DFT results

Si7C (P-43m), P substituting for C, 1 in 4; PET-MAD-S 1.6 (machine-learned potential); energy of substitution -1.55 eV
yttrium scandium indium nitride (YScInN3) (P3m1), neutral In vacancy (site 2 of 2), cell size N_atoms = 36; DFT-PBEsol; mean radial shift ⟨Δr⟩ of the defect's first neighbours (negative if inward) 0.122 Å; largest host-atom relaxation distance 0.138 Å
AgCuAl intermetallic (P3m1), (11-20) surface plane, 7.0 Å slab; DFT-PBEsol; electron work function 4.25 eV
SnGeSi14 (Cm); GFN1-xTB (tight binding); longitudinal acoustic velocity (polycrystalline average) 7.120 km/s; polycrystalline shear wave velocity 3.913 km/s; Θ_D (elastic) 459.1 K